DFT results

formula, symmetry, case, functional, remark, result, measured
La5Rh2Ge, Fmmm, "neutral La-on-Rh antisite, 32-atom cell, from the pure elements", PET-OMat-S (machine-learned potential), -, defect formation energy 2.8 eV, -
AlIn₂PSb₂, No. 156, "neutral phosphorus vacancy (next to 4 In), 48-atom supercell, elemental reference states", DFT (PBEsol), doubtful, defect formation energy 1.5 eV, -
Fe6Pd3PtNi4, P1, -, MACE-MPA-0 (machine-learned potential), -, mean atomic volume 13 A^3/atom, -
ZnSe (112̄0), No. 160, 8.0 Å slab, DFT (PBEsol), -, γ_surf 0.4 J/m2, "ZnSe (F-43m): surface energy 0.6 J/m² ((110) face, fracture energy, fracture experiments)"